formula	symmetry	functional	remark	density of states N(E) averaged over approximately EF ± 0.2 eV [states/eV per atom]	spin polarization around the Fermi energy [%]
Sr2Fe2OSe2F2	I4/mmm	DFT-r2SCAN	doubtful: two programs disagree under PBEsol	0.231	-99.98